KI (Pm-3m): calculated and measured properties

Bulk modulus
- calculated, DFT-PBE: 12.47 GPa
- calculated, DFT-PBEsol: 14.67 GPa
- calculated, DFT-r2SCAN: 14.76 GPa
- calculated, DFT (LDA): 19.06 GPa
- calculated, PET-OMAD-S (machine-learned potential): 14 GPa
- calculated, MS2: 14.42 GPa
- calculated, r²SCAN+rVV10: 17 GPa
- calculated, PET-MAD-S 1.6 (machine-learned potential): 14.75 GPa
- measured: 10.1 GPa (CsCl structure, high-pressure phase, equation-of-state fit extrapolated to zero pressure, high-pressure X-ray diffraction)
- measured: 24.2 GPa (8-coordinate, high-pressure phase)